cubic Y2O3 [Ia-3], Be migration by the interstitial mechanism, path: the lowest for long-range travel, charge +2 by HSE (remark: a rival form or path lies close; not checked against measurements) -> migration volume (positive if pressure raises the barrier) -5.1 Å³, slope of the migration barrier with tensile biaxial strain in the (001) plane (minimum over orientations) -46 meV/%, slope of the migration barrier with tensile biaxial strain in the (001) plane (maximum over orientations) 113 meV/%, slope of the migration barrier with tensile strain under uniaxial stress along [110] (minimum over orientations) -28 meV/%, slope of the migration barrier with tensile strain under uniaxial stress along [110] (maximum over orientations) 110 meV/%
ordered Hf$_{0.5}$Zr$_{0.5}$O$_2$ [Pc], complex of an Y-for-Zr substitution and a N-for-O substitution ($\mathrm{Y_{Zr}}$–$\mathrm{N_{O}}$), polar orthorhombic phase, Hf and Zr in alternate (001) planes, charge +1, spin 1/2, on the O site with 2 Hf and 1 Zr at a mean 2.11 Å, about C1 symmetry, nucleus: Zr with 7 O at 1.99 to 2.26 Å, 2.99 Å from the atom with the most spin by r2SCAN on HSE06 geometries (remark: the isotropic part lacks core polarization; in a test radical the isotropic part was over 25% off the all-electron value) -> axial ⁹¹Zr hyperfine coupling b (A∥ = a + 2b) -1.36 MHz